First-principles data

S-site As in free-standing 1T-HfS2 single layer
functional: rev-vdW-DF2
remark: not checked against measurements
formation energy of the neutral defect relative to solid As and α-S: 3.00 eV

Ir on Pt's site in free-standing monolayer 1T-PtS2
functional: HSE06 hybrid DFT
remark: a hybrid suits the metal reservoir poorly; a lower bound, as the guest's own compounds aren't counted; not checked against measurements
defect formation energy in the neutral charge state, Pt-rich limit, bulk fcc Ir as the Ir reservoir: 0.74 eV
defect formation energy in the neutral charge state, S-rich limit, bulk fcc Ir as the Ir reservoir: -0.70 eV

substitutional Ga on the S site in freestanding 2H-MoS2 monolayer
functional: r2SCAN+rVV10
remark: a lower bound, as the guest's own compounds aren't counted; not checked against measurements
neutral-state formation energy at Mo-rich chemical potentials, with solid gallium as the Ga source: 2.06 eV
neutral-state formation energy at S-rich chemical potentials, with solid gallium as the Ga source: 3.45 eV

substitutional Ir on the Mo site in freestanding 2H-MoTe2 monolayer
functional: HSE06 hybrid DFT
remark: a hybrid suits the metal reservoir poorly; not checked against measurements
E_f (q = 0, fcc Ir and bcc Mo references): 1.39 eV

N on Se's site beside a vacancy of Se in the same plane in free-standing monolayer 2H-MoSe2
functional: rev-vdW-DF2
remark: a lower bound, as the guest's own compounds aren't counted; not checked against measurements
neutral defect formation energy (Mo-rich, N from N2 gas): 2.06 eV
neutral defect formation energy (Se-rich, N from N2 gas): 3.91 eV

Re on W's site in free-standing monolayer WSi2N4
functional: r2SCAN+rVV10
remark: depends on the cell's size; not checked against measurements
formation enthalpy of the neutral defect with respect to hcp Re and bcc W: 2.61 eV

substitutional Bi on the W site in freestanding 2H-WS2 monolayer
functional: HSE06 hybrid DFT
remark: a lower bound, as the guest's own compounds aren't counted; not checked against measurements
neutral-state formation energy at W-rich chemical potentials, with solid bismuth as the Bi source: 6.95 eV
neutral-state formation energy at S-rich chemical potentials, with solid bismuth as the Bi source: 4.21 eV

substitutional Ge on the W site in freestanding 2H-WSe2 monolayer
functional: rev-vdW-DF2
remark: not checked against measurements
formation energy when neutral (from diamond-structure Ge and bcc W): 4.02 eV